transition-state theory on PBEsol predicts that a single iron adatom at a close-packed step of V(110) (remark: the same calculation in r2SCAN+rVV10 missed its lab check on barriers; the adatom is metastable, as it's lower once it enters or rearranges the surface; functionals disagree on its spin) has a step-edge diffusion hop rate per path along the lower side of the step at 25 °C of 3.4e+07 s⁻¹, a step-edge diffusion hop rate per path along the lower side of the step at 100 °C of 3.7e+08 s⁻¹, a step-edge diffusion hop rate per path along the lower side of the step at 250 °C of 5.4e+09 s⁻¹ and a step-edge diffusion hop rate per path along the lower side of the step at 400 °C of 2.4e+10 s⁻¹. PBEsol + harmonic transition-state theory on rescaled r2SCAN geometries and vibrations predicts that interstitial nitrogen (N_i) diffusion in vanadium aluminium carbide (V2AlC) in P63/mmc (in the slowest direction, along [001]) (remark: not checked against measurements; one saddle of the network is mostly a move of host atoms, with an assumed prefactor; most of the impurity would be trapped at vacancies, so a measured diffusivity would be lower) has a log₁₀ D (D in m²/s) at 100 °C of -55.7, a log₁₀ D (D in m²/s) at 400 °C of -33.2, a log₁₀ D (D in m²/s) at 800 °C of -22.9, an activation energy for diffusion from the Arrhenius slope at 400 °C of 3.73 eV and a common logarithm of the diffusion frequency factor D₀ in m²/s at 400 °C of -5.3. PBEsol on HSE06 geometries predicts that yttrium at a substitutional site in germanium-I (at the measured lattice, charge 0, spin 1/2, about C3v symmetry, nucleus: Ge with 4 Ge at 2.45 to 2.48 Å, 4.35 Å from the atom with the most spin, mean of 3 alike) (remark: this charge is never the stable one; probably depends on the cell's size; sensitive to the k-mesh) has a N↑ − N↓ in the atom's Voronoi cell of 0.023 electrons. HSE06 hybrid DFT predicts that Hf on C's site in C in Fd-3m (charge -1, spin 1/2, about D2d symmetry, nucleus: C with 4 C at 1.54 to 1.57 Å, 2.96 Å from the atom with the most spin, mean of 8 alike) has a principal ¹³C hyperfine coupling constant of smallest magnitude of 7.91 MHz, a middle principal component of the carbon-13 HFC tensor (ordered by magnitude) of 8.18 MHz, an A(¹³C) principal value (largest in magnitude) of 9.12 MHz and a core spin-polarisation contribution to the ¹³C Fermi contact term of 0.38 MHz. rev-vdW-DF2 gives cyclo-C(CH)CHCHCHCH adsorbed on Ir(100) a shortest adsorbate-to-substrate C–Ir bond distance of 2.08 Å and a longest C–C bond in the adsorbed species of 1.51 Å. r2SCAN meta-GGA gives a Zn atom (bonded to 4 O; 3.79 Å from the defect) at interstitial H (charge -1; as a hydroxyl; nearest metals Zn at 2.6 Å, Zn at 2.7 Å, Zn at 2.9 Å, Ga at 3.0 Å and In at 3.2 Å) in amorphous In-Ga-Zn oxide (In:Ga:Zn = 1:3:6) (remark: not checked against measurements; a learned potential made the glass; it may ionize in a larger cell; metals trap two of the electrons, and in HSE06 such forms are almost never as stable as charge +1; without the cell's charged background, about 0.2 eV higher per unit of positive charge; with the core hole its sign may differ) an initial-state Zn 1s binding energy relative to the average for zinc in the defect-free film of -0.10 eV and a ΔEB(Zn 1s, initial state) with respect to the same site in the defect-free cell of 0.11 eV. optB86b-vdW predicts that a bilayer of WSiGeN4 (N-Ge-N-W-N-Si-N from the bottom) on WSi2N4 in AbBcBbA BaAcAaB stacking (sites lettered from the bottom, anions in capitals, strained to a common lattice) (remark: not checked against measurements) has an interlayer distance between facing atomic planes of 2.845 Å, a ΔV (top vacuum − bottom vacuum) of 608.7 mV, a frequency of the shearing vibration between rigid layers of 19.4 cm^-1 and a rigid-layer compressional mode frequency of 28.1 cm^-1. RPBE//rev-vdW-DF2 gives Cl* on O-precovered, Si-terminated tetragonal WSi2(112) (12.1 O/nm²) (1.24 nm² cell) (remark: the same calculation in rev-vdW-DF2 missed its lab check on clean surfaces; the surface itself rearranges; the layer rearranges into a higher form than its reference, and a lower one may exist; may include a further rebuilding of the surface) a chemisorption or physisorption energy (negative if bound) of -2.96 eV and an adsorption energy difference from the bare surface (positive if weaker) of 0.53 eV. rev-vdW-DF2 predicts that (CH3)2NNH2(ads) → N(CH3)2(ads) + NH2(ads) on Mo(110) at an acac precoverage of 2.3 nm⁻² (1.75 nm² cell, acac: acetylacetonate) (remark: this method missed its lab check on clean surfaces' barriers; the layer has a lower arrangement that the search missed) has a forward barrier Ea,fwd, referenced to the adsorbed reactant of 0.45 eV. CCSD(T)//ωB97X-D3(BJ) predicts that the gas-phase DI channel e⁻ + TaClBr4 → 2e⁻ + TaBr4⁺ + Cl (remark: not checked against measurements) has a thermodynamic threshold energy at 0 K of 10.36 eV. binary-encounter-Bethe (BEB) theory on G0W0 levels//ωB97X-D3(BJ) predicts that gaseous CH2=C=O (name: ketene) (remark: not checked against measurements) has a ⟨σ_ion v⟩ for Maxwellian electrons at kT_e = 2 eV of 1.2e-16 m³/s, a ⟨σ_ion v⟩ for Maxwellian electrons at kT_e = 3 eV of 9.5e-16 m³/s, a ⟨σ_ion v⟩ for Maxwellian electrons at kT_e = 5 eV of 6.3e-15 m³/s and a ⟨σ_ion v⟩ for Maxwellian electrons at kT_e = 10 eV of 3.5e-14 m³/s. r2SCAN with HSE06 band edges gives interstitial C in ferroelectric LiTaO3 in R3c (in the growth that favours it most, with chemical potentials relative to the elements of 0 eV for C) (remark: a lower state may be missing; not checked against measurements) a midgap formation energy of 0.82 eV. RPBE gives Br at a vacancy trap site in nickel (Ni) in Fm-3m (ferromagnetic, Br next to 12 Ni) a net Bader charge of bromine of -0.35 e, a Bader atomic volume of bromine of 16.0 Å^3, a Br site moment, m(Br) of 0.09 μ_B and a total magnetic moment change ΔM with respect to the pristine host of -1.6 μ_B. HSE06 hybrid DFT predicts that a tellurium-for-phosphorus substitution next to an interstitial hydrogen atom in zinc-blende gallium monophosphide in F-43m (charge +1, spin 1/2, about Cs symmetry, nucleus: Ga with 4 P at 2.36 to 2.62 Å, with the most spin) (remark: this charge is never the stable one; the isotropic part lacks core polarization) has a gallium-69 hyperfine parameter along the principal axis of weakest coupling of 1150 MHz, a middle principal value of A(⁶⁹Ga) by magnitude of 1151 MHz and a principal value of A(⁶⁹Ga) with the greatest magnitude of 1347 MHz. r2SCAN meta-GGA predicts that an O atom (bonded to 1 In and 3 Zn; 2.87 Å from the defect) at interstitial H (charge -1; as H on metal; nearest metals Ga at 1.7 Å, In at 1.8 Å, Zn at 3.0 Å, In at 3.0 Å and Zn at 3.1 Å) in In-Ga-Zn oxide (amorphous, 2:1:2 metal atomic ratio) (remark: such values missed their lab check; a learned potential made the glass; usually not the lowest form at this charge; includes a lasting rearrangement of the glass) has a ¹⁷O quadrupole coupling constant (C_Q) of -0.91 MHz and a ηQ of 0.69. binary-encounter-Bethe (BEB) theory on G0W0 levels//ωB97X-D3(BJ) predicts that gaseous RhOF2 (name: difluorooxorhodium) (remark: not checked against measurements) has a maximum of the total ionization cross section σ_ion(E) for electron collisions of 8.71 Å² and an electron kinetic energy at the ionisation cross-section peak (E_peak) of 105 eV. PBEsol on HSE06 geometries gives a germanium-for-phosphorus substitution in zinc-blende indium monophosphide in F-43m (charge 0, spin 1/2, about C1 symmetry, nucleus: P with 4 In at 2.55 to 2.58 Å, 4.13 Å from the atom with the most spin) (remark: sensitive to the k-mesh) a N↑ − N↓ in the atom's Voronoi cell of 0.038 electrons. transition-state theory on r2SCAN+rVV10 gives the reaction O-GaEt2* + O3 → O-GaEt(CH2CH2-OOOH)* (oxidant's insertion; following O-H* + GaEt3 → O-GaEt2* + C2H6; the grafted Ga is bonded to one O and one OH of the surface) on α-cristobalite SiO2(101) with 4.9 single silanols per nm² (1.63 nm² cell) (remark: not checked against measurements; a higher saddle may lie on the way; a lower path may exist; an electron probably moves on adsorption; one determinant describes ozone poorly; the surface has already gained unpaired spins) a log k (base 10, s⁻¹) referenced to the adsorbed state, T = 100 °C of 0.4, a log k (base 10, s⁻¹) referenced to the adsorbed state, T = 200 °C of 2.8, a log k (base 10, s⁻¹) referenced to the adsorbed state, T = 300 °C of 4.4 and a log k (base 10, s⁻¹) referenced to the adsorbed state, T = 400 °C of 5.5. r2SCAN on HSE06 geometries predicts that a lanthanum-for-hafnium substitution next to a silicon-for-hafnium substitution in o-hafnium(IV) oxide in Pca21 (charge 0, spin 1/2, about C1 symmetry, nucleus: La with 8 O at 2.32 to 2.90 Å, part of the defect, 4.54 Å from the atom with the most spin) (remark: a lower, rearranged state exists; the electron may be partly the host's own) has a N↑ − N↓ in the atom's Voronoi cell of 0.007 electrons. r2SCAN ΔSCF on r2SCAN+rVV10 geometries predicts that a C atom (bonded to H, 2 C and Ru; one of 4 alike) of intact adsorbed tricarbonyl(1,3-cyclohexadiene)ruthenium on clean (100) surface of TiN (coverage 0.86 per nm²) (remark: not checked against measurements) has an initial-state part of the C 1s shift (relative to C bonded to H, 2 C and Ru in gaseous Ru(chd)(CO)3, a mean over 4 such atoms, after adding the adsorbate-free surface's work function) of -0.98 eV. RPBE on r2SCAN+rVV10 geometries predicts that a shorted capacitor of wurtzite Al0.67Sc0.33N (0001) between Ti-ended TiN(111) electrodes (8 cation planes thick, ordered alloy with zigzag chains of the rarer cation, rock-salt TiN strained to fit the film, abrupt single-domain model, with Hf in place of all the outermost cations at its top interface, polarized away from the top interface) (remark: not checked against measurements; the electrode is strained by up to 5.6%) has an out-of-plane E-field in the film (negative if depolarizing) of 5.7 MV/cm. binary-encounter-Bethe (BEB) theory on G0W0 levels//ωB97X-D3(BJ) predicts that gaseous BMe2(OCH2CF3) (name: dimethyl(2,2,2-trifluoroethoxy)borane) (remark: not checked against measurements) has an electron kinetic energy at the ionisation cross-section peak (E_peak) of 91 eV. r2SCAN+rVV10 gives the etch step *NH + HF(g) → F (on 1 Zr) + *NH-H (HF splitting its H-F bond; once the site has reacted with 1 HF) on bare ZrN(100) (1.36 nm² cell) a N-H separation at the saddle point (bond formed in the reaction) of 1.74 Å, a fluorine-hydrogen distance in the transition-state geometry, for the bond that breaks of 0.99 Å and a lower bound on the imaginary frequency of the transition state of 192 cm^-1. r2SCAN meta-GGA predicts that an ordered alloy with Mg on 1 of 16 W sites in W in Im-3m (neutral W15Mg cell of symmetry Pm-3m) has a mean a-axis lattice parameter in terms of the host cell of 3.168 Å.